RPBE-D3(0) on r2SCAN+rVV10 geometries gives an isolated Ar atom on unsupported monolayer WSe2 (1H phase) with one upper-surface Se vacancy (remark: r2SCAN+rVV10 missed its lab check on the few such cases measured; bonds of the sheet break open; new bonds form within the sheet; an electronic state is unsure; partly strain, at r2SCAN+rVV10's lattice constant) a barrier from the energy minimum inside the pore to the highest point along the translocation pathway of 6.39 eV.